Crystal & Theory & Remark & Result \\
\hline
P-3m1 MgO2H2(0001) on R-3m NaScO2(0001) & r²SCAN+rVV10 & - & ideal work of separation 1.12 J m-2; minimum atom–atom distance between film and substrate 1.93 Å; interface dipole potential step ΔV 0.358 eV \\
α-SeO₂(100)/trigonal MgAl₂C₂(10-11) & r²SCAN+rVV10 & - & ideal work of separation 1.30 J m-2; minimum atom–atom distance between film and substrate 1.83 Å; interface dipole potential step ΔV 1.78 eV \\
rhombohedral BaTiF₆(10-10)/tetragonal ZnP₂(001) & r²SCAN+rVV10 & - & ideal work of separation 0.354 J m-2; minimum atom–atom distance between film and substrate 2.13 Å; interface dipole potential step ΔV -0.328 eV \\
P63mc AlN(10-10) on Pnma Mg2SiO4(100) & r²SCAN+rVV10 & - & ideal work of separation 2.98 J m-2; minimum atom–atom distance between film and substrate 1.89 Å; interface dipole potential step ΔV 2.06 eV \\
cubic InP(110)/orthorhombic BiInO₃(010) & r²SCAN+rVV10 & - & ideal work of separation 1.34 J m-2; minimum atom–atom distance between film and substrate 2.15 Å; interface dipole potential step ΔV 0.248 eV \\
D022 NbGa₃(112)/hexagonal AlN(11-20) & r²SCAN+rVV10 & this method failed a lab check: work of separation & ideal work of separation 1.98 J m-2 \\
Ti(0001) bonded to Hf-terminated SrHfO₃(010) & r²SCAN+rVV10 & this method failed a lab check: a work of adhesion's change between two substrates & ideal work of separation 2.30 J m-2; work of adhesion (capped at twice the metal surface energy) 2.30 J m-2; contact angle 92.5 ° \\
Ag(111) bonded to HfSiO₄(100) & r²SCAN+rVV10 & this method failed a lab check: a work of adhesion's change between two substrates & ideal work of separation 0.670 J m-2; work of adhesion (capped at twice the metal surface energy) 0.670 J m-2; contact angle 117 ° \\
cubic CdF₂(111)/monoclinic BiO₂(001), coincidence cell 2 & r²SCAN+rVV10 & - & ideal work of separation 0.823 J m-2; minimum atom–atom distance between film and substrate 2.16 Å; interface dipole potential step ΔV -0.204 eV \\
tetragonal TiAl₃(001)/oP₁₀-CrB₄(101) & r²SCAN+rVV10 & - & ideal work of separation 4.13 J m-2; minimum atom–atom distance between film and substrate 2.24 Å; Φ(TiAl₃) − Φ(CrB₄) -1.05 eV \\
cubic NaCl(100)/tetragonal ZnSnP₂(110), coincidence cell 3 & r²SCAN+rVV10 & - & ideal work of separation 0.326 J m-2; minimum atom–atom distance between film and substrate 2.69 Å; interface dipole potential step ΔV -1.26 eV \\
Pm-3m TmMg(110) on I4/m Ga2Te5(121) & r²SCAN+rVV10 & this method failed a lab check: work of separation & ideal work of separation 2.06 J m-2 \\